Simulation summary

L12 CrPt3 in Pm-3m, No. 221 ((001) in-plane biaxial strain of +0.75%) was studied in PBEsol+DMFT, where its long-time d-shell moment in the paramagnet (maximum over sites) equals 3.550 Bohr magnetons and its highest instantaneous on-site magnetic moment of the d electrons equals 3.789 Bohr magnetons. Within PBEsol+DMFT, SrZrRhAl in F-43m, No. 216 is found to have a long-time d-shell moment in the paramagnet (maximum over sites) of 0.035 Bohr magnetons and a highest instantaneous on-site magnetic moment of the d electrons of 1.215 Bohr magnetons. Within PBEsol+DMFT, Mg2Mn3O8 in P63mc is found to have a long-time d-shell moment in the paramagnet (maximum over sites) of 2.943 Bohr magnetons and a highest instantaneous on-site magnetic moment of the d electrons of 3.140 Bohr magnetons. LaPdGe in P63/mmc, No. 194 was studied in PBEsol+DMFT, where its long-time d-shell moment in the paramagnet (maximum over sites) equals 0.021 Bohr magnetons, its highest instantaneous on-site magnetic moment of the d electrons equals 0.751 Bohr magnetons and its quasiparticle mass enhancement equals 1.010. Within PBEsol+DMFT, LiCo2GaO4 in I-42m, No. 121 (remark: not the ground state) is found to have a long-time d-shell moment in the paramagnet (maximum over sites) of 2.857 Bohr magnetons and a highest instantaneous on-site magnetic moment of the d electrons of 2.883 Bohr magnetons. Ti2S in P63/mmc was studied in PBEsol+DMFT, where its long-time d-shell moment in the paramagnet (maximum over sites) equals 0.115 Bohr magnetons, its highest instantaneous on-site magnetic moment of the d electrons equals 1.616 Bohr magnetons and its quasiparticle mass enhancement equals 1.201. Within PBEsol+DMFT, InFeB2O6 in R-3, No. 148 (-2% uniaxial strain parallel to [11-20]) (remark: not the ground state) is found to have a long-time d-shell moment in the paramagnet (maximum over sites) of 4.732 Bohr magnetons and a highest instantaneous on-site magnetic moment of the d electrons of 4.756 Bohr magnetons. Within PBEsol+DMFT, L21 Co2MnSb (at 6 gigapascals) is found to have a long-time d-shell moment in the paramagnet (maximum over sites) of 3.545 Bohr magnetons and a highest instantaneous on-site magnetic moment of the d electrons of 3.689 Bohr magnetons. TaNb2W3 in P4/mmm, No. 123 was studied in PBEsol+DMFT, where its long-time d-shell moment in the paramagnet (maximum over sites) equals 0.026 Bohr magnetons, its highest instantaneous on-site magnetic moment of the d electrons equals 1.703 Bohr magnetons and its quasiparticle mass enhancement equals 1.022. GdCoGe3 in Fmm2, No. 42 was studied in PBEsol+DMFT, where its long-time d-shell moment in the paramagnet (maximum over sites) equals 0.075 Bohr magnetons, its highest instantaneous on-site magnetic moment of the d electrons equals 1.345 Bohr magnetons and its quasiparticle mass enhancement equals 1.109. MgZrRh in P4/nmm, No. 129 was studied in PBEsol+DMFT, where its long-time d-shell moment in the paramagnet (maximum over sites) equals 0.031 Bohr magnetons, its highest instantaneous on-site magnetic moment of the d electrons equals 1.129 Bohr magnetons and its quasiparticle mass enhancement equals 1.031. Within PBEsol+DMFT, ScRh3B2 in P6/mmm, No. 191 is found to have a long-time d-shell moment in the paramagnet (maximum over sites) of 0.065 Bohr magnetons, a highest instantaneous on-site magnetic moment of the d electrons of 1.236 Bohr magnetons and a quasiparticle mass enhancement of 1.062. V2Mn in I4/mmm, No. 139 ((110) in-plane biaxial strain of -1%) was studied in PBEsol+DMFT, where its long-time d-shell moment in the paramagnet (maximum over sites) equals 0.078 Bohr magnetons, its highest instantaneous on-site magnetic moment of the d electrons equals 1.870 Bohr magnetons and its quasiparticle mass enhancement equals 1.225. Within PBEsol+DMFT, Mg3NiO4 in Pm-3m, No. 221 (uniaxial strain ∥ [110]: +3%, transverse dimensions constant) is found to have a long-time d-shell moment in the paramagnet (maximum over sites) of 1.880 Bohr magnetons and a highest instantaneous on-site magnetic moment of the d electrons of 1.911 Bohr magnetons. Within PBEsol+DMFT, SrHfPd2Al in I-4m2, No. 119 is found to have a long-time d-shell moment in the paramagnet (maximum over sites) of 0.000 Bohr magnetons, a highest instantaneous on-site magnetic moment of the d electrons of 0.720 Bohr magnetons and a quasiparticle mass enhancement of 1.007. Fe7Ga in I4/mmm (-1.5% biaxial strain in the (110) plane) was studied in PBEsol+DMFT, where its long-time d-shell moment in the paramagnet (maximum over sites) equals 2.296 Bohr magnetons and its highest instantaneous on-site magnetic moment of the d electrons equals 2.599 Bohr magnetons. PtRuAl2 in Fm-3m, No. 225 (constrained to the PtNiAl2 lattice) was studied in PBEsol+DMFT, where its long-time d-shell moment in the paramagnet (maximum over sites) equals 0.075 Bohr magnetons, its highest instantaneous on-site magnetic moment of the d electrons equals 1.341 Bohr magnetons and its quasiparticle mass enhancement equals 1.097. CuAl2-type Ta2Ni was studied in PBEsol+DMFT, where its long-time d-shell moment in the paramagnet (maximum over sites) equals 0.050 Bohr magnetons, its highest instantaneous on-site magnetic moment of the d electrons equals 1.083 Bohr magnetons and its quasiparticle mass enhancement equals 1.052. Within PBEsol+DMFT, RuGa2 in Fddd, No. 70 (at 4.5 gigapascals) is found to have a long-time d-shell moment in the paramagnet (maximum over sites) of 0.035 Bohr magnetons and a highest instantaneous on-site magnetic moment of the d electrons of 1.451 Bohr magnetons. Within PBEsol+DMFT, TiCo2Al2 in I4/mmm, No. 139 (at 2 gigapascals) is found to have a long-time d-shell moment in the paramagnet (maximum over sites) of 0.548 Bohr magnetons, a highest instantaneous on-site magnetic moment of the d electrons of 1.657 Bohr magnetons and a quasiparticle mass enhancement of 1.861. Within PBEsol+DMFT, Ti2CN4 in P-3m1 (on the lattice of Hf2CN4) is found to have a long-time d-shell moment in the paramagnet (maximum over sites) of 0.000 Bohr magnetons and a highest instantaneous on-site magnetic moment of the d electrons of 1.283 Bohr magnetons. Within PBEsol+DMFT, InCrO2 in R-3m, No. 166 ((11-20) in-plane biaxial strain of +1%) is found to have a long-time d-shell moment in the paramagnet (maximum over sites) of 2.927 Bohr magnetons and a highest instantaneous on-site magnetic moment of the d electrons of 3.070 Bohr magnetons. Ba2LaRuO6 in P-1, No. 2 ((100) in-plane biaxial strain of -0.5%) was studied in PBEsol+DMFT (remark: not the ground state), where its long-time d-shell moment in the paramagnet (maximum over sites) equals 2.380 Bohr magnetons and its highest instantaneous on-site magnetic moment of the d electrons equals 2.692 Bohr magnetons. MnInSn in Pmmm, No. 47 was studied in PBEsol+DMFT, where its long-time d-shell moment in the paramagnet (maximum over sites) equals 2.441 Bohr magnetons and its highest instantaneous on-site magnetic moment of the d electrons equals 2.902 Bohr magnetons.